LC-ωPBE-D3(BJ)/SMD//B3LYP-D4 predicts that the reaction of the HfO2 model cluster Hf(OH)3-OHf(OH)3 with HF2⁻ and NH4⁺ in water that breaks the Hf–O bond (3 further explicit waters, etchant at 1 mol/L, its parts already together, an alternative to the lowest path found, a path on which the metal first binds the new group) (remark: this method missed its lab check; the metal has fewer neighbors than in many solids, so may react far more easily than its film; the metal may hold too few waters; ωB97M-V's barriers on metals are below measured ones; forms with a further bridge, which can be much lower, were left out) has a Gibbs free energy barrier at 25 °C (largest rise from the reactants or any preceding minimum) of 90.3 kJ/mol.
ωB97M-V/SMD//B3LYP-D4 gives the aqueous cleavage of the Si-O bond of Si(NH2)2(OH)-OSiH3 (a cluster model of silicon oxynitride) by H3PO4 (3 further explicit waters, etchant at 1 mol/L, an alternative to the lowest path found, associative path) (remark: this method missed its lab check) a Gibbs free energy barrier at 25 °C (largest rise from the reactants or any preceding minimum) of 77.8 kJ/mol.
PBE0-D3(BJ)/SMD//B3LYP-D4 gives the oxidation reaction between aqueous ethaneperoxoic acid and the germanium-silicon bond of Ge(OSiH3)2(SiH3)-SiH3 (cluster representation of SiGe with its native oxide on top) (3 further explicit waters, etchant at 1 mol/L, multistep oxidation) (remark: this method missed its lab check; ωB97M-V's barriers for Ge and SiGe are far above those from measured etch rates) a Gibbs free energy barrier at 25 °C (largest rise from the reactants or any preceding minimum) of 77.6 kJ/mol and a base-10 logarithm of the per-bond Eyring rate in s⁻¹ at 25 °C and an etchant concentration of 1 mol L⁻¹ of -0.8.
LC-ωPBE-D3(BJ)/SMD//B3LYP-D4 gives the aqueous cleavage of the Si-O bond of Si(CH3)3-OSiH3 (a cluster model of a low-k organosilicate) by H2F3⁻ (3 further explicit waters, etchant at 1 mol/L, direct path with no adduct) (remark: this method missed its lab check) a Gibbs free energy barrier at 25 °C (largest rise from the reactants or any preceding minimum) of 85.5 kJ/mol and a base-10 logarithm of the per-bond Eyring rate in s⁻¹ at 25 °C and an etchant concentration of 1 mol L⁻¹ of -2.2.
LC-ωPBE-D3(BJ)/SMD//B3LYP-D4 gives the aqueous cleavage of the Ga-O bond of [Ga(OH)3-OSi(OH)3]⁻ (a cluster model of a silicate of Ga) by HCl (3 further explicit waters, etchant at 1 mol/L, its parts already together, an alternative to the lowest path found, a path on which the metal first binds the new group) (remark: this method missed its lab check; the vibrations don't confirm a saddle; the metal has fewer neighbors than in many solids, so may react far more easily than its film; the metal may hold too few waters; ωB97M-V's barriers on metals are below measured ones; forms with a further bridge, which can be much lower, were left out) a Gibbs free energy barrier at 25 °C (largest rise from the reactants or any preceding minimum) of 57.4 kJ/mol.
ωB97M-V/C-PCM//B3LYP-D4 predicts that the aqueous cleavage of the Si-O bond of Si(OH)2-O in the ring Si(OH)2O(Si(OH)2O)2 (a cluster model of strained SiO2) by OH⁻ (3 further explicit waters, etchant at 1 mol/L, an alternative to the lowest path found, associative path) (remark: this method missed its lab check) has a Gibbs free energy barrier at 25 °C (largest rise from the reactants or any preceding minimum) of 67.1 kJ/mol.
r2SCAN-D4/SMD//B3LYP-D4 gives the Si(NH2)3-NHSi(OH)3 + H3PO4 reaction in water (Si–N bond breaking, silicon nitride cluster model) (3 further explicit waters, etchant at 1 mol/L, associative path) (remark: this method missed its lab check; probably overstates the barrier, as another protonated group would leave first; ωB97M-V's Si-N barriers are far below those from measured etch rates) a Gibbs free energy barrier at 25 °C (largest rise from the reactants or any preceding minimum) of 45.9 kJ/mol and a base-10 logarithm of the per-bond Eyring rate in s⁻¹ at 25 °C and an etchant concentration of 1 mol L⁻¹ of 4.8.
ωB97M-V/C-PCM//B3LYP-D4 gives the aqueous cleavage of the Si-H bond of Si(OH)3-H by F⁻ (3 further explicit waters, etchant at 1 mol/L, associative path) (remark: this method missed its lab check) a Gibbs free energy barrier at 25 °C (largest rise from the reactants or any preceding minimum) of 67.7 kJ/mol and a base-10 logarithm of the per-bond Eyring rate in s⁻¹ at 25 °C and an etchant concentration of 1 mol L⁻¹ of 0.9.
r2SCAN-D4/SMD//B3LYP-D4 gives the aqueous cleavage of the Si-N bond of Si(NH2)2(OH)-NHSiH3 (a cluster model of silicon nitride) by F⁻ (3 further explicit waters, etchant at 1 mol/L, an alternative to the lowest path found, associative path) (remark: this method missed its lab check; ωB97M-V's Si-N barriers are far below those from measured etch rates) a Gibbs free energy barrier at 25 °C (largest rise from the reactants or any preceding minimum) of 61.1 kJ/mol.
PBE0-D3(BJ)/SMD//B3LYP-D4 predicts that the aqueous cleavage of the Al-O bond of Al(OH)2(H2O)-OSi(OH)3 (a cluster model of a silicate of Al) by H2O2 (keeping its O-O bond) (3 further explicit waters, etchant at 1 mol/L, an alternative to the lowest path found, a path on which the metal first binds the new group) (remark: this method missed its lab check; the metal has fewer neighbors than in many solids, so may react far more easily than its film; the metal may hold too few waters; ωB97M-V's barriers on metals are below measured ones; forms with a further bridge, which can be much lower, were left out) has a Gibbs free energy barrier at 25 °C (largest rise from the reactants or any preceding minimum) of 63.1 kJ/mol.
LC-ωPBE-D3(BJ)/SMD//B3LYP-D4 gives the breaking of the silicon-silicon bond in SiH(SiH3)2-SiH3 (a molecular model of silicon) by the H2F3⁻ ion in water (3 further explicit waters, etchant at 1 mol/L, associative path) (remark: this method missed its lab check) a Gibbs free energy barrier at 25 °C (largest rise from the reactants or any preceding minimum) of 128.8 kJ/mol and a base-10 logarithm of the per-bond Eyring rate in s⁻¹ at 25 °C and an etchant concentration of 1 mol L⁻¹ of -9.8.
ωB97M-V/C-PCM//B3LYP-D4 predicts that Si-O cleavage in Si(OH)3-OPO(OH)2 (cluster model of PSG, water as reactant and solvent) (3 further explicit waters, in pure water, associative path) (remark: this method missed its lab check) has a Gibbs free energy barrier at 25 °C (largest rise from the reactants or any preceding minimum) of 50.6 kJ/mol and a common logarithm of the transition-state theory (TST) rate per bond per second in pure water at 25 °C of 3.9.
ωB97M-V/SMD//B3LYP-D4 gives F⁻-induced Si–O bond scission in the SiO2 model cluster Si(OSiH3)2F-OSiH3 in water (3 further explicit waters, etchant at 1 mol/L, an alternative to the lowest path found, associative path) (remark: this method missed its lab check) a Gibbs free energy barrier at 25 °C (largest rise from the reactants or any preceding minimum) of 78.9 kJ/mol.
DLPNO-CCSD(T)/CBS//B3LYP-D4 plus ωB97M-V/SMD solvation gives the aqueous oxidation of the Si-H bond of SiH(SiH3)2-H (a cluster model of silicon) by H2O2 with HCl (3 further explicit waters, etchant at 1 mol/L, its parts already together, one-step oxidation) (remark: this method missed its lab check) a Gibbs free energy barrier at 25 °C (largest rise from the reactants or any preceding minimum) of 127.6 kJ/mol and a log10 of the per-bond transition state theory rate in s⁻¹ at 25 °C with 1 M preformed etchant complex of -9.6.
PBE0-D3(BJ)/SMD//B3LYP-D4 predicts that the aqueous cleavage of the Si-O bond of SiF3-OSi(CH3)3 (a cluster model of a silylated oxide or low-k film) by HF2⁻ (3 further explicit waters, etchant at 1 mol/L, associative path) (remark: this method missed its lab check; rough, as its top isn't a saddle) has a Gibbs free energy barrier at 25 °C (largest rise from the reactants or any preceding minimum) of 34.1 kJ/mol and a base-10 logarithm of the per-bond Eyring rate in s⁻¹ at 25 °C and an etchant concentration of 1 mol L⁻¹ of 6.8.
ωB97M-V/C-PCM//B3LYP-D4 gives the aqueous cleavage of the Si-O bond of Si(OSi(OH)3)2F-OSi(OH)3 (a cluster model of SiO2) by water (helped by H3PO4) (3 further explicit waters, etchant at 1 mol/L, associative path) (remark: this method missed its lab check) a Gibbs free energy barrier at 25 °C (largest rise from the reactants or any preceding minimum) of 70.0 kJ/mol and a base-10 logarithm of the per-bond Eyring rate in s⁻¹ at 25 °C and an etchant concentration of 1 mol L⁻¹ of 0.5.
ωB97M-V/C-PCM//B3LYP-D4 predicts that the aqueous cleavage of the Si-O bond of Si(OH)2-O in the ring Si(OH)2O(Si(OH)2O)3 (a cluster model of SiO2) by HF (3 further explicit waters, etchant at 1 mol/L, an alternative to the lowest path found, associative path) (remark: this method missed its lab check) has a Gibbs free energy barrier at 25 °C (largest rise from the reactants or any preceding minimum) of 66.2 kJ/mol.
ωB97M-V/C-PCM//B3LYP-D4 gives the aqueous cleavage of the Si-O bond of Si(OH)F2-OSiH3 (a cluster model of SiO2) by HO2⁻ (keeping its O-O bond) (3 further explicit waters, etchant at 1 mol/L, an alternative to the lowest path found, associative path) (remark: this method missed its lab check) a Gibbs free energy barrier at 25 °C (largest rise from the reactants or any preceding minimum) of 76.2 kJ/mol.
PBE0-D3(BJ)/SMD//B3LYP-D4 predicts that the aqueous cleavage of the B-N bond of B(OH)2-NHB(NH2)2 (a cluster model of boron nitride) by water (helped by H3PO4) (3 further explicit waters, etchant at 1 mol/L, associative path) (remark: this method missed its lab check) has a Gibbs free energy barrier at 25 °C (largest rise from the reactants or any preceding minimum) of 49.3 kJ/mol and a base-10 logarithm of the per-bond Eyring rate in s⁻¹ at 25 °C and an etchant concentration of 1 mol L⁻¹ of 4.2.
DLPNO-CCSD(T)/CBS//B3LYP-D4 plus ωB97M-V/SMD solvation gives the aqueous cleavage of the Si-H bond of Si(OSiH3)(SiH3)2-H (a cluster model of silicon's native oxide) by HF (3 further explicit waters, etchant at 1 mol/L, associative path) (remark: this method missed its lab check) a Gibbs free energy barrier at 25 °C (largest rise from the reactants or any preceding minimum) of 84.8 kJ/mol and a base-10 logarithm of the per-bond Eyring rate in s⁻¹ at 25 °C and an etchant concentration of 1 mol L⁻¹ of -2.1.
ωB97M-V/SMD//B3LYP-D4 gives hydrolytic Si–N scission mediated by aqueous H3PO4 in a SiF3-NH2 cluster representing silicon nitride (3 further explicit waters, etchant at 1 mol/L, associative path) (remark: this method missed its lab check; ωB97M-V's Si-N barriers are far below those from measured etch rates) a ΔG‡(25 °C, largest rise from reactants or any earlier minimum, incl. off-path) of 66.3 kJ/mol and a base-10 logarithm of the per-bond Eyring rate in s⁻¹ at 25 °C and an etchant concentration of 1 mol L⁻¹ of 1.2.
ωB97M-V/C-PCM//B3LYP-D4 predicts that Si–H oxidation in Si(GeH3)(SiH3)2–H (SiGe model cluster) by HO2⁻(aq) (3 further explicit waters, etchant at 1 mol/L, an alternative to the lowest path found, one-step oxidation) (remark: this method missed its lab check; probably too high, as this functional overestimates saddles with a long O-O bond) has a Gibbs free energy barrier at 25 °C (largest rise from the reactants or any preceding minimum) of 96.2 kJ/mol.
LC-ωPBE-D3(BJ)/SMD//B3LYP-D4 predicts that the aqueous oxidation of the Al-Sb bond of Al(OH)2(H2O)-SbH2 (a cluster model of AlSb) by H2O2 (3 further explicit waters, etchant at 1 mol/L, an alternative to the lowest path found, multistep oxidation) (remark: this method missed its lab check; the metal has fewer neighbors than in many solids, so may react far more easily than its film; the metal may hold too few waters; ωB97M-V's barriers on metals are below measured ones) has a Gibbs free energy barrier at 25 °C (largest rise from the reactants or any preceding minimum) of 84.7 kJ/mol.
ωB97M-V/SMD//B3LYP-D4 gives Ga–P bond oxidation in Ga(OH)2(H2O)-PH2 (GaP cluster model) by aqueous H2O2 (3 further explicit waters, etchant at 1 mol/L, an alternative to the lowest path found, multistep oxidation) (remark: this method missed its lab check; probably too high, as this functional overestimates saddles with a long O-O bond; the metal has fewer neighbors than in many solids, so may react far more easily than its film; the metal may hold too few waters; ωB97M-V's barriers on metals are below measured ones) a Gibbs free energy barrier at 25 °C (largest rise from the reactants or any preceding minimum) of 122.1 kJ/mol.
r2SCAN-D4/SMD//B3LYP-D4 predicts that Ga–P bond cleavage in Ga(OH)2(H2O)-PH2 (a cluster model of GaP) by HCl in aqueous solution (3 further explicit waters, etchant at 1 mol/L, its parts already together, a path on which the metal first binds the new group) (remark: this method missed its lab check; the metal has fewer neighbors than in many solids, so may react far more easily than its film; the metal may hold too few waters; ωB97M-V's barriers on metals are below measured ones) has a Gibbs free energy barrier at 25 °C (largest rise from the reactants or any preceding minimum) of 55.9 kJ/mol and a log10 of the per-bond transition state theory rate in s⁻¹ at 25 °C with 1 M preformed etchant complex of 3.0.
DLPNO-CCSD(T)/CBS//B3LYP-D4 plus ωB97M-V/SMD solvation gives water-induced Si–N bond scission in aqueous Si(CH3)(OH)2-NHSiH3 (a molecular model of SiCN) (3 further explicit waters, in pure water, associative path) (remark: this method missed its lab check; ωB97M-V's Si-N barriers are far below those from measured etch rates) a Gibbs free energy barrier at 25 °C (largest rise from the reactants or any preceding minimum) of 109.1 kJ/mol and a common logarithm of the transition-state theory (TST) rate per bond per second in pure water at 25 °C of -6.3.
ωB97M-V/C-PCM//B3LYP-D4 gives Si–O bond cleavage in Si(OSiH3)2(OH)-OH (a cluster model of SiO2) by H3PO4 in aqueous solution (3 further explicit waters, etchant at 1 mol/L, associative path) (remark: this method missed its lab check) a Gibbs free energy barrier at 25 °C (largest rise from the reactants or any preceding minimum) of 59.9 kJ/mol and a base-10 logarithm of the per-bond Eyring rate in s⁻¹ at 25 °C and an etchant concentration of 1 mol L⁻¹ of 2.3.
r2SCAN-D4/SMD//B3LYP-D4 gives Si–Ge scission in SiGe by F⁻(aq) with NH4⁺(aq) (cluster model: Si(GeH3)(OH)2-GeH3) (3 further explicit waters, etchant at 1 mol/L, its parts already together, associative path) (remark: this method missed its lab check; ωB97M-V's barriers for Ge and SiGe are far above those from measured etch rates) a Gibbs free energy barrier at 25 °C (largest rise from the reactants or any preceding minimum) of 32.9 kJ/mol and a log10 of the per-bond transition state theory rate in s⁻¹ at 25 °C with 1 M preformed etchant complex of 7.0.
r2SCAN-D4/SMD//B3LYP-D4 predicts that H3PO4-assisted hydrolysis of the Si-O bond in Si(OH)3-OB(OH)2 (a borosilicate glass cluster model) in aqueous solution (3 further explicit waters, etchant at 1 mol/L, an alternative to the lowest path found, associative path) (remark: this method missed its lab check) has a Gibbs free energy barrier at 25 °C (largest rise from the reactants or any preceding minimum) of 62.3 kJ/mol.
ωB97M-V/SMD//B3LYP-D4 predicts that Ge–O bond cleavage in GeCl3-OGeH3 (a cluster model of GeO2) by HF2⁻ in aqueous solution (3 further explicit waters, etchant at 1 mol/L, an alternative to the lowest path found, associative path) (remark: this method missed its lab check; rough, as a constrained structure stands in for a saddle) has a Gibbs free energy barrier at 25 °C (largest rise from the reactants or any preceding minimum) of 43.2 kJ/mol.
r2SCAN-D4/SMD//B3LYP-D4 gives Si-N acid hydrolysis in SiH(NH2)2-NHSiH3 (cluster model of H-rich nitride or polysilazane, etchant: H3O⁺, solvent: water) (3 further explicit waters, etchant at 1 mol/L, associative path) (remark: this method missed its lab check; probably overstates the barrier, as another protonated group would leave first; another path, with a much lower barrier, may be taken instead; ωB97M-V's Si-N barriers are far below those from measured etch rates) a Gibbs free energy barrier at 25 °C (largest rise from the reactants or any preceding minimum) of 45.2 kJ/mol and a base-10 logarithm of the per-bond Eyring rate in s⁻¹ at 25 °C and an etchant concentration of 1 mol L⁻¹ of 4.9.
LC-ωPBE-D3(BJ)/SMD//B3LYP-D4 predicts that hydrolytic Si–N scission mediated by aqueous H2SO4 in a Si(NHSiH3)3-NH2 cluster representing silicon nitride (3 further explicit waters, etchant at 1 mol/L, its parts already together, associative path) (remark: this method missed its lab check; ωB97M-V's Si-N barriers are far below those from measured etch rates) has a Gibbs free energy barrier at 25 °C (largest rise from the reactants or any preceding minimum) of 37.9 kJ/mol and a log10 of the per-bond transition state theory rate in s⁻¹ at 25 °C with 1 M preformed etchant complex of 6.2.